Calculated properties

According to r²SCAN, a defect pair of a F dopant on a N site and an Al dopant on a Ga site in alpha-gallium nitride (charge state 0) has a Bader charge of Ga (one atom 3.0 Å from the defect's centre) of 1.04 e, a Bader charge of N (one atom 3.2 Å from the defect's centre) of -1.60 e, a Bader charge of N (mean over 2 atoms 3.3 Å from the defect's centre) of -1.60 e, a Bader charge of Ga (one atom 3.5 Å from the defect's centre) of 1.61 e, a Bader charge of Ga (one atom 3.7 Å from the defect's centre) of 1.61 e and a Bader charge of N (one atom 3.7 Å from the defect's centre) of -1.64 e.
At the r²SCAN on r²SCAN+rVV10 geometries level, a Ga atom (in C4H10GaO3; bonded to 2 C, and to 2 O of the surface) of the adsorbed product of the step O-GaEt2* + O3 → O-GaEt(CH2CH2-OOOH)* (earlier: GaEt3 binds at O-H and loses Et as C2H6) on hydroxylated β-Ga2O3(010) at a terminal OH coverage of 5.8 nm⁻² and a bridging OH coverage of 5.8 nm⁻² (surface coverage 0.73 nm⁻²) (remark: the product may have lower forms) shows a Bader charge of Ga (ground state) of 1.50 e, a Bader charge of Ga (with the core hole, counting its charge) of 1.80 e and an adsorbate's gain of Bader electrons with the core hole (which overstates the charge transfer) of 0.26.
At the r²SCAN on r²SCAN+rVV10 geometries level, a Ga atom (bonded to 3 C, and to 3 W of the surface) of intact adsorbed GaEt3 on bare W(110) (coverage 0.88 per nm²) (remark: at best metastable, as a reacted form is lower) shows a Bader charge of Ga (ground state) of 0.82 e, a Bader charge of Ga (with the core hole, counting its charge) of 0.86 e and an adsorbate's gain of Bader electrons with the core hole (which overstates the charge transfer) of 0.84.
According to r²SCAN, an added Ga atom in a-WO3 (q = +3, ensemble mean over amorphous models, lowest-energy site in each) (remark: a learned potential made the glass) has a Bader charge of Ga of 2.05 e and a net spin moment of 0.0 μB.
At the r²SCAN on r²SCAN+rVV10 geometries level, a Ga atom (bonded to 3 Br, and to O of the surface) of intact adsorbed GaBr3 on α-cristobalite SiO2(101) with 4.9 single silanols per nm² (coverage 0.61 per nm²) shows a Bader charge of Ga (ground state) of 1.48 e, a Bader charge of Ga (with the core hole, counting its charge) of 1.70 e and an adsorbate's gain of Bader electrons with the core hole (which overstates the charge transfer) of 0.12.
At the r²SCAN level, Ga(i) migration in TaN (tantalum nitride) [P-62m] shows a Bader charge of Ga (at the transition state) of 0.32 e, a magnetic moment of Ga (at the transition state) of 0 μB, a relaxation volume (at the transition state) of 18.7 Å³, a shortest Ga-N distance (at the transition state) of 1.84 Å and a shortest Ga-Ta distance (at the transition state) of 2.22 Å.
At the r²SCAN level, Ga migration by the vacancy mechanism in ZrN [Fm-3m] (on N's site, paired with a vacancy of N) shows a Bader charge of Ga (in the lowest state) of -1.60 e, a magnetic moment of Ga (in the lowest state) of 0 μB, a relaxation volume (in the lowest state) of 14.4 Å³ and a shortest Ga-Zr distance (in the lowest state) of 2.43 Å.
At the r²SCAN+rVV10 level, one Ga atom on free-standing monolayer 1H-MoTe2 with O in place of one Te of the upper face (where it lands from below) shows a Bader charge of Ga of 0.45 e, a Hirshfeld moment of Ga of 0.00 μB, a net spin moment of 1 μB and a shortest Ga-Te distance of 2.89 Å.
According to r²SCAN, a defect pair of a Be dopant on a Ga site and an As antisite on the Ga site in zinc-blende gallium arsenide (charge state -1) has a Bader charge of Ga (mean over 2 atoms 4.4 Å from the defect's centre) of 0.66 e, a Bader charge of As (one atom 4.4 Å from the defect's centre) of -0.58 e, a Bader charge of Ga (mean over 2 atoms 5.2 Å from the defect's centre) of 0.66 e and a Bader charge of Ga (one atom 5.9 Å from the defect's centre) of 0.66 e.
At the r²SCAN level, Ga(i) migration in TiN (titanium nitride) [Fm-3m] shows a Bader charge of Ga (in the lowest state) of 1.32 e, a magnetic moment of Ga (in the lowest state) of 0 μB, a relaxation volume (in the lowest state) of 20.9 Å³, a shortest Ga-N distance (in the lowest state) of 1.87 Å and a shortest Ga-Ti distance (in the lowest state) of 2.28 Å.
According to r²SCAN on r²SCAN+rVV10 geometries, a Ga atom (in C2H7GaNO; bonded to O and N, and to 2 O of the surface) of the adsorbed product of the step O-Ga(NMe2)2* + H2O → O-Ga(NMe2)(OH)* + HNMe2 (earlier: Ga(NMe2)3 monomer binds at O-H and loses NMe2 as HNMe2) on hydroxylated (0001) surface of wurtzite ZnO with 5.6 bridging OH groups per nm² (surface coverage 0.92 nm⁻²) (remark: the slab has an unscreened polarization field; the product may have lower forms) has a Bader charge of Ga (ground state) of 1.82 e, a Bader charge of Ga (with the core hole, counting its charge) of 2.19 e and an adsorbate's gain of Bader electrons with the core hole (which overstates the charge transfer) of 0.37.
At the r²SCAN level, a Hg dopant on a Ga site in CuAu-type GaInAs2 (In and Ga in alternate (001) planes (the real alloy is mostly random), charge -1, atom: Ga with 4 As at 2.42 to 2.49 Å, 4.2 Å from the defect) shows a Bader charge of Ga (ground state) of 0.68 e and a change in the Bader charge of Ga (from the perfect crystal) of 0.00 e.
According to r²SCAN, N on P's site next to interstitial H in zinc-blende GaP [F-43m] (charge +1) has a Bader charge of Ga (mean over 3 atoms 2.2 Å from the defect's centre) of 0.97 e, a Bader charge of Ga (one atom 2.9 Å from the defect's centre) of 0.72 e, a Bader charge of P (mean over 7 atoms 3.8 Å from the defect's centre) of -0.80 e, a Bader charge of P (mean over 3 atoms 4.0 Å from the defect's centre) of -0.80 e and a Bader charge of Ga (one atom 5.9 Å from the defect's centre) of 0.79 e.
At the r²SCAN (VASP) level, Ga_C at the (111) intrinsic stacking fault in C (carbon) [Fd-3m] (q = 0, impurity together with the carrier it contributes, as at high dopant concentration) shows a Bader charge of Ga (on the site nearest the fault plane) of 1.3 e, a shortest Ga-C distance (on the site nearest the fault plane) of 1.781 Å, a displacement of Ga off its site (on the site nearest the fault plane) of 0.02 Å, a Bader charge of Ga (far from the fault) of 1.3 e, a shortest Ga-C distance (far from the fault) of 1.777 Å and a displacement of Ga off its site (far from the fault) of 0.02 Å.
According to r²SCAN, an added Ga atom in a-La2Si2O7 (q = 0, ensemble mean over amorphous models, lowest-energy site in each) (remark: a learned potential made the glass) has a Bader charge of Ga of 0.30 e and a net spin moment of 1 μB.
At the r²SCAN level, Ga on Ti's site in amorphous TiB2 (mean over sites) (remark: a learned potential made the glass) shows a Bader charge of Ga of 0.55 e, a Bader volume of Ga of 12.5 Å³, a magnetic moment of Ga of 0 μB and a distance from Ga to its nearest atom of 2.24 Å.
At the r²SCAN level, a defect pair of a Ga dopant on a Si site and a C antisite on the Si site in 4H-silicon carbide (4H polytype, charge -1, on the Si site with 4 C at 1.89 to 1.90 Å and the Si site with 4 C at 1.88 to 1.89 Å, atom: Ga with 4 C at 1.98 to 2.03 Å, part of the defect) shows a Bader charge of Ga (ground state) of 1.23 e.
At the r²SCAN on r²SCAN+rVV10 geometries level, a Ga atom (bonded to 3 C, and to O of the surface) of intact adsorbed GaEt3 on hydroxylated (-111) surface of monoclinic ZrO2 with 4.5 bridging OH groups per nm² (surface coverage 0.75 nm⁻²) (remark: a bond of the surface opens) shows a Bader charge of Ga (ground state) of 1.36 e, a Bader charge of Ga (with the core hole, counting its charge) of 1.62 e and an adsorbate's gain of Bader electrons with the core hole (which overstates the charge transfer) of 0.18.